Calculated properties

ferroelectric orthorhombic HfO2, Sr_Hf-Sr_Hf complex, charge -1, spin 1/2, about C1 symmetry, nucleus: O with 1 O at 2.06 Å, 2 Hf at 2.09 to 2.10 Å and 1 Sr at 2.33 Å, with the most spin by HSE06 (remark: the electron may be partly the host's own) => isotropic ¹⁷O hyperfine coupling a -57.9 MHz, axial ¹⁷O hyperfine coupling b (A∥ = a + 2b) -98.2 MHz, quadrupole coupling eQVzz/h of ¹⁷O -10.1 MHz, field-gradient asymmetry η 0.35, net spin on the atom (in its Voronoi cell) 0.605 electrons, net s spin on the atom (in its PAW sphere) 0.011 electrons
HfZrO4 (Pc), Ag_Hf, polar orthorhombic phase, Hf and Zr in alternate (001) planes, charge -2, spin 1/2, about C1 symmetry, nucleus: O with 1 Hf at 2.01 Å, 1 Zr at 2.10 Å and 1 Ag at 2.16 Å, 2.16 Å from the atom with the most spin by PBEsol on HSE06 geometries => isotropic ¹⁷O hyperfine coupling a -44.4 MHz, axial ¹⁷O hyperfine coupling b (A∥ = a + 2b) -20.3 MHz, quadrupole coupling eQVzz/h of ¹⁷O -3.33 MHz, net spin on the atom (in its Voronoi cell) 0.131 electrons
periclase (MgO), N_O-Na_Mg complex, charge +1, spin 1/2, about Cs symmetry, nucleus: O with 1 N at 1.46 Å and 4 Mg at 2.01 to 2.26 Å, 1.46 Å from the atom with the most spin by PBEsol on HSE06 geometries (remark: this charge is never the stable one) => isotropic ¹⁷O hyperfine coupling a -4.68 MHz, axial ¹⁷O hyperfine coupling b (A∥ = a + 2b) -21.5 MHz, quadrupole coupling eQVzz/h of ¹⁷O -12.5 MHz, net spin on the atom (in its Voronoi cell) 0.118 electrons
bixbyite In2O3, N_i, charge +2, spin 1/2, about C1 symmetry, nucleus: O with 1 N at 1.34 Å and 2 In at 2.21 to 2.27 Å, 1.34 Å from the atom with the most spin by DD-PBE0 on HSE06 geometries => isotropic ¹⁷O hyperfine coupling a -14.2 MHz, axial ¹⁷O hyperfine coupling b (A∥ = a + 2b) -26.6 MHz, quadrupole coupling eQVzz/h of ¹⁷O -10.9 MHz, net spin on the atom (in its Voronoi cell) 0.141 electrons
alpha-Al2O3 (R-3c), Mg on Al's site next to N on O's site, charge 0, spin 1, about C1 symmetry, nucleus: O with 4 Al at 1.85 to 2.01 Å, 2.63 Å from the atom with the most spin by r2SCAN on HSE06 geometries (remark: in a test radical the isotropic part was over 25% off the all-electron value) => isotropic ¹⁷O hyperfine coupling a -5.88 MHz, axial ¹⁷O hyperfine coupling b (A∥ = a + 2b) -5.08 MHz
hexagonal La2O3, Si_La-Sr_La complex, charge +1, spin 1/2, about C1 symmetry, nucleus: O with 1 Si at 1.65 Å and 2 La at 2.62 to 2.73 Å, 2.8 Å from the atom with the most spin by HSE06 (remark: a lower, rearranged state exists) => isotropic ¹⁷O hyperfine coupling a -11.4 MHz, axial ¹⁷O hyperfine coupling b (A∥ = a + 2b) -9.67 MHz, quadrupole coupling eQVzz/h of ¹⁷O -2.92 MHz, field-gradient asymmetry η 0.59, net spin on the atom (in its Voronoi cell) 0.054 electrons, net s spin on the atom (in its PAW sphere) 0.002 electrons
beta-Ga2O3 (C2/m), Li_Ga-S_O complex, charge -1, spin 1/2, on the Ga site with 4 O at a mean 1.84 Å and the O site with 3 Ga at a mean 1.91 Å, about Cs symmetry, nucleus: O with 2 Ga at 1.79 to 1.84 Å and 1 Li at 1.82 Å, 2.86 Å from the atom with the most spin, mean of 2 alike by HSE06 (remark: this charge is never the stable one) => isotropic ¹⁷O hyperfine coupling a -19.6 MHz, axial ¹⁷O hyperfine coupling b (A∥ = a + 2b) -10.3 MHz, quadrupole coupling eQVzz/h of ¹⁷O -5.56 MHz, field-gradient asymmetry η 0.70, net spin on the atom (in its Voronoi cell) 0.061 electrons, net s spin on the atom (in its PAW sphere) 0.003 electrons
wurtzite ZnO (P63mc), S_O-Va_Zn complex, charge +1, spin 1/2, about C1 symmetry, nucleus: O with 4 Zn at 1.93 to 2.01 Å, 3.7 Å from the atom with the most spin by r2SCAN on HSE06 geometries (remark: in a test radical the isotropic part was over 25% off the all-electron value) => isotropic ¹⁷O hyperfine coupling a -8.32 MHz, axial ¹⁷O hyperfine coupling b (A∥ = a + 2b) -4.12 MHz
zircon-type HfSiO4, Al_Si-F_O complex, charge -1, spin 1/2, about Cs symmetry, nucleus: O with 1 Si at 1.63 Å and 2 Hf at 2.11 to 2.25 Å, 4.35 Å from the atom with the most spin, mean of 2 alike by HSE06 (remark: this charge is never the stable one) => isotropic ¹⁷O hyperfine coupling a -2.48 MHz, axial ¹⁷O hyperfine coupling b (A∥ = a + 2b) -0.15 MHz, net spin on the atom (in its Voronoi cell) 0.001 electrons
alpha-quartz GeO2, Al_Ge-Va_O complex, charge 0, spin 1/2, about C1 symmetry, nucleus: O with 2 Ge at 1.74 to 1.78 Å, 1.78 Å from the atom with the most spin by r2SCAN on HSE06 geometries (remark: in a test radical the isotropic part was over 25% off the all-electron value) => isotropic ¹⁷O hyperfine coupling a -33.0 MHz, axial ¹⁷O hyperfine coupling b (A∥ = a + 2b) -22.7 MHz
rutile TiO2 (P42/mnm), Al on Ti's site next to F on O's site, charge +1, spin 1/2, about C1 symmetry, nucleus: O with 3 Ti at 1.90 to 2.01 Å, 2.79 Å from the atom with the most spin, mean of 2 alike by r2SCAN on HSE06 geometries (remark: in a test radical the isotropic part was over 25% off the all-electron value) => isotropic ¹⁷O hyperfine coupling a -5.75 MHz, axial ¹⁷O hyperfine coupling b (A∥ = a + 2b) -4.71 MHz
α-quartz SiO2 (P3221), F_O-S_O complex, charge 0, spin 1/2, about C1 symmetry, nucleus: O with 2 Si at 1.61 to 1.62 Å, 1.62 Å from the atom with the most spin by DD-PBE0 on HSE06 geometries (remark: this charge is never the stable one) => isotropic ¹⁷O hyperfine coupling a -66.8 MHz, axial ¹⁷O hyperfine coupling b (A∥ = a + 2b) -10.7 MHz, quadrupole coupling eQVzz/h of ¹⁷O -5.48 MHz, net spin on the atom (in its Voronoi cell) 0.067 electrons
tetragonal SrTiO3, Ru_Ti, charge 0, spin 1, about C1 symmetry, nucleus: O with 1 Ti at 1.94 Å, 1 Ru at 1.99 Å and 4 Sr at 2.72 to 2.78 Å, 1.99 Å from the atom with the most spin by PBEsol on HSE06 geometries (remark: some of the distortion may be the host's own) => isotropic ¹⁷O hyperfine coupling a -0.34 MHz, axial ¹⁷O hyperfine coupling b (A∥ = a + 2b) -4.30 MHz, quadrupole coupling eQVzz/h of ¹⁷O -3.76 MHz, net spin on the atom (in its Voronoi cell) 0.059 electrons
baddeleyite (ZrO2), Ni_Zr, charge -1, spin 1/2, about C1 symmetry, nucleus: O with 2 Zr at 2.01 to 2.09 Å and 1 Ni at 2.18 Å, 2.18 Å from the atom with the most spin by HSE06 => isotropic ¹⁷O hyperfine coupling a -51.6 MHz, axial ¹⁷O hyperfine coupling b (A∥ = a + 2b) -11.1 MHz, quadrupole coupling eQVzz/h of ¹⁷O -2.15 MHz, field-gradient asymmetry η 0.23, net spin on the atom (in its Voronoi cell) 0.064 electrons, net s spin on the atom (in its PAW sphere) 0.006 electrons
sinoite (Si2N2O), Al_Si-P_Si complex, charge -1, spin 1/2, about C1 symmetry, nucleus: O with 1 P at 1.61 Å and 1 Al at 1.78 Å, 1.61 Å from the atom with the most spin by PBEsol on HSE06 geometries (remark: this charge is never the stable one) => isotropic ¹⁷O hyperfine coupling a -75.2 MHz, axial ¹⁷O hyperfine coupling b (A∥ = a + 2b) -30.4 MHz, quadrupole coupling eQVzz/h of ¹⁷O -4.51 MHz, net spin on the atom (in its Voronoi cell) 0.183 electrons
InGaZnO4 (P2/m), W_In-Va_Zn complex, Ga and Zn ordered in rows, charge 0, spin 1/2, on the In site with 6 O at a mean 2.19 Å, about C1 symmetry, nucleus: O with 1 Ga at 1.92 Å, 2 In at 2.16 to 2.19 Å and 1 W at 2.60 Å, 2.6 Å from the atom with the most spin by PBEsol on HSE06 geometries (remark: sensitive to the k-mesh; rough, as it's sensitive to the k-mesh) => isotropic ¹⁷O hyperfine coupling a -16.6 MHz, axial ¹⁷O hyperfine coupling b (A∥ = a + 2b) -1.38 MHz
cassiterite (SnO2), Au_Sn, charge -1, spin 1, about D2h symmetry, nucleus: O with 2 Sn at 2.02 Å and 1 Au at 2.13 Å, 2.13 Å from the atom with the most spin, mean of 2 alike by PBEsol on HSE06 geometries (remark: the ground state is unsure) => isotropic ¹⁷O hyperfine coupling a -61.7 MHz, axial ¹⁷O hyperfine coupling b (A∥ = a + 2b) -9.21 MHz, quadrupole coupling eQVzz/h of ¹⁷O 7.70 MHz, net spin on the atom (in its Voronoi cell) 0.124 electrons